First-principles data

cubic double perovskite strontium aluminum niobate, As substitutional on O, site fraction 1/24 by GAM → net magnetic moment of the simulation cell (spin only) 1.001 Bohr magnetons, maximum atom-resolved spin moment 0.326 Bohr magnetons
rhombohedral CrSn4Se8 (space group R-3m), neutral B interstitial, supercell size: 26 atoms by HSE12s → net magnetic moment of the simulation cell (spin only) 6.813 Bohr magnetons, maximum atom-resolved spin moment 3.488 Bohr magnetons
GaP (gallium(III) phosphide), Pd substitutional on Ga, site fraction 1/27 by HLE16 (remark: doubtful: the moment doesn't fit the electron count, so bands are partly filled on this k-mesh) → net magnetic moment of the simulation cell (spin only) 1.247 Bohr magnetons, maximum atom-resolved spin moment 0.326 Bohr magnetons
HZn2PO5 (space group P-1), Sb substituting for Zn (site 2 of 2), 12.5% Sb by DFT-r2SCAN → net magnetic moment of the simulation cell (spin only) 1 Bohr magnetons, maximum atom-resolved spin moment 0.368 Bohr magnetons
MnZn2O3 (space group Cc), neutral H interstitial, 36-atom cell by DFT-PBEsol (remark: doubtful: it relaxed to a cell whose proportions differ from the given one's by over 8%) → net magnetic moment of the simulation cell (spin only) 0.028 Bohr magnetons, maximum atom-resolved spin moment 3.889 Bohr magnetons
monoclinic CuAsO4 (space group C2/c), N substitutional on O (site 2 of 2), with 3.12% nitrogen by DFT-r2SCAN → net magnetic moment of the simulation cell (spin only) 1 Bohr magnetons, maximum atom-resolved spin moment 0.721 Bohr magnetons
tetragonal Ti2GeO6 (space group P42/mnm), Sb substitutional on Ti, site fraction 1/8 by DFT-PBEsol (remark: doubtful) → net magnetic moment of the simulation cell (spin only) 0.207 Bohr magnetons, maximum atom-resolved spin moment 0.028 Bohr magnetons
trigonal In2Ga4P5As (space group P3m1), Pb substitutional on Ga (site 2 of 4), site fraction 1/16 by DFT-PBEsol (remark: doubtful: the moment doesn't fit the electron count, so bands are partly filled on this k-mesh) → net magnetic moment of the simulation cell (spin only) 0.556 Bohr magnetons, maximum atom-resolved spin moment 0.068 Bohr magnetons